Within transition-state theory with Eckart tunneling on PW6B95-D3(BJ)//ωB97X-D3(BJ), the gas-phase abstraction Ru(PhEt)(chd) + F → Ru(cyclo[C(CH2CH2)CHCHCHCHCH])(chd) + HF (PhEt: ethylbenzene, chd: 1,3-cyclohexadiene) (remark: not checked against measurements; in ωB97M-V at 300 °C it's limited by collisions, so only an upper bound; overstated, as the saddle lies below the reactants) is found to have a log10 of the rate constant in cm³ molecule⁻¹ s⁻¹ (100 °C, high-pressure limit) of -9.3, a log10 of the rate constant in cm³ molecule⁻¹ s⁻¹ (200 °C, high-pressure limit) of -9.2, a log10 of the rate constant in cm³ molecule⁻¹ s⁻¹ (300 °C, high-pressure limit) of -9.2 and a log10 of the rate constant in cm³ molecule⁻¹ s⁻¹ (400 °C, high-pressure limit) of -9.2.
Within DD-RSH-CAM, antimony substituting for phosphorus (Sb_P) in ordered In0.25Al0.75P (P-43m) (ordered alloy) is found to have a highest stable charge of 1 e and a lowest stable charge of 0.00 e.
C on As's site in Al4Sb3As (P-43m) (an ordered alloy, with the pure elements as reservoirs) was studied in rev-vdW-DF2 with HSE06 band edges (remark: not checked against measurements), where its formation energy with Fermi level in mid gap equals 1.88 eV and its most stable charge with Fermi level in mid gap equals -1 e.
Within PBEsol on r2SCAN geometries, Ti on Al's site in Ta2AlC (P63/mmc) (remark: not checked against measurements) is found to have a solution energy (against bulk Ti and bulk Al) of 0.54 eV.
the reaction chd* → cyclo[CH2CHCHCHCHCH]* + H* on Rh(111) precovered with 1.9 (MeCp) per nm² (1.57 nm² cell, chd: 1,3-cyclohexadiene) was studied in harmonic transition-state theory on r2SCAN+rVV10//rev-vdW-DF2 (remark: the same calculation in rev-vdW-DF2 missed its lab check on clean surfaces' barriers; any barrier to entering the layer is left out; the saddle is mainly another motion than the bond's breaking; the slab's lower magnetic state isn't used; may be too fast, as any rise to the separated fragments isn't counted), where its log10 of the reaction probability per collision from the gas (300 °C, if the layer doesn't block it) equals 0.0.
Within binary-encounter-Bethe (BEB) theory on G0W0 levels//ωB97X-D3(BJ), gaseous AlCpCl (name: chloro(cyclopentadienyl)aluminium) (remark: not checked against measurements) is found to have an electron-impact ionization rate coefficient (Maxwellian electrons, kT = 2 eV) of 9.7e-16 m³/s, an electron-impact ionization rate coefficient (Maxwellian electrons, kT = 3 eV) of 6e-15 m³/s, an electron-impact ionization rate coefficient (Maxwellian electrons, kT = 5 eV) of 3.2e-14 m³/s and an electron-impact ionization rate coefficient (Maxwellian electrons, kT = 10 eV) of 1.5e-13 m³/s.
Si3H8(ads) → SiH3SiH2SiH2(ads) + H(ads) on iPr-amd-precovered (1.3 nm⁻²) Ni/Si-terminated NiSi(111) (1.54 nm² cell, iPr-amd: N,N'-diisopropylacetamidinate) was studied in rev-vdW-DF2 (remark: this method missed its lab check on clean surfaces' barriers; an adsorbed state may be short-lived; only a state on top of the layer, and a chemisorbed one may have been missed; it may split as it lands; getting through the layer probably has a higher barrier), where its activation barrier from the adsorbed reactant equals 0.09 eV.
Within DFT (r2SCAN), substitutional zinc on the boron site in niobium diboride (NbB2) (P6/mmm) (remark: not checked against measurements; the ideal crystal is unstable in this method) is found to have a solution energy (against bulk Zn and bulk B) of 2.61 eV.
The phosphorus-carbon pair (P_Ge–C_Ge) in germanium (Ge) (net magnetization 1 μB (q = 0), 0 μB (q = -1)) was studied in hybrid DFT (HSE06) (remark: the pair isn't bound at some charges; such energies were too low in their lab check), where its vertical emission energy if radiative (electron capture at charge 0) equals 0.08 eV, its vertical photoionization energy (electron release from charge -1) equals 0.34 eV, its vertical emission energy if radiative (hole capture at charge -1) equals 0.45 eV and its vertical photoionization energy (hole release from charge 0) equals 0.71 eV.
Within DFT (PBEsol), the band of the O-H stretch of hydrogen-bonded OH bonded to Si (the highest in wavenumber of 3 such; one mode per cell) at the reacting site before the step O-H* + (O)2Hf(NEtMe)2* → (O)3Hf(NEtMe)* + HNEtMe (earlier: Hf(NEtMe)4 binds at O-H and loses NEtMe as HNEtMe, then the grafted group loses NEtMe as HNEtMe to another O-H) on amorphous SiO2 with 4.1 OH per nm² (1.5 nm² cell) (remark: such values missed their lab check in r2SCAN+rVV10; one small patch, and a learned potential made the glass) is found to have a harmonic wavenumber of 3426 cm-1.
Within PBE0-D3(BJ)/SMD//B3LYP-D4, the aqueous oxidation of the Si-H bond of Si-H on the dimer of a nine-atom cage cut from Si(100) and capped with H (a cluster model of silicon) by peracetic acid with HF (3 additional explicit water molecules, 1 M preassociated etchant, single-step oxidation) (remark: this method missed its lab check) is found to have a Gibbs energy of the reactant complex relative to the separated reactants (25 °C) of 20.8 kJ/mol, a Gibbs energy of the transition state relative to the separated reactants (Si-O forms, H-O forms, Si-H breaks, O-O breaks and 4 H transfers, 25 °C) of 112.2 kJ/mol and a Gibbs energy of the product complex relative to the separated reactants (25 °C) of -386.9 kJ/mol.
Within r2SCAN ΔSCF, a metal with a share of the trapped electrons at an O vacancy (charge 0) in a-In–Ga–Zn–O with cation ratio In:Ga:Zn = 3:1:1 (remark: not checked against measurements; a learned potential made the glass; some sites may ionize in a larger cell; some sites aren't minima in HSE06; some sites include a lasting rearrangement of the glass) is found to have a core-level In 3d binding-energy shift (relative to its element's mean in the defect-free film, mean over the 8 sites where it's bonded to 5 O) of -0.34 eV.
gas-phase protolytic ligand exchange between HfF4 and (CH3)2NNH2 forming Hf(CH3N(CH3)NH)F3 and HF was studied in PBE0-D3(BJ)//ωB97X-D3(BJ) (remark: the same calculation in ωB97M-V missed its lab check on transition metals' reaction enthalpies), where its reaction enthalpy at 298 K equals 49.7 kJ/mol.
Within r2SCAN+rVV10, the reaction O-H* + O-SiH3* → (O)2SiH2* + H2 (later ligand exchange; following O-H* + SiH3(NiPr2) → O-SiH3* + HNiPr2; the grafted Si is bonded to one O of the surface) on dimerized silicon (100)-(2×1) whose dimers each carry one hydrogen atom and one OH group, the latter always on the same side of the row (simulation cell of area 1.18 nm²) is found to have a change in the cell's outward dipole (at the transition state, from the surface before the step) of -0.17 e Å, a Hirshfeld charge of the reacting O atom (at the transition state) of -0.22 e and a Hirshfeld charge of the reacting Si atom (at the transition state) of 0.37 e.
the aqueous cleavage of the Si-N bond of Si(SiH3)2(NH2)-NHSiH3 (a cluster model of silicon-rich nitride) by water (3 further explicit waters, in pure water, associative path) was studied in B3LYP-D4/C-PCM (remark: this method missed its lab check; ωB97M-V's Si-N barriers are far below those from measured etch rates), where its Gibbs energy rise at 25 °C (between the two points that set ωB97M-V's barrier) equals 71.3 kJ/mol.
the GaAs(110)-supported Re_4 cluster (bare support) (unreacted with the surface) was studied in rev-vdW-DF2 (remark: the same calculation in r2SCAN+rVV10 missed its lab check; may include a change of the surface itself; an atom lies within the surface; rests on an intact structure that is metastable against reacting with the surface; the flat form isn't level), where its energy of the heaped or upright form less the flat-lying form equals -0.07 eV.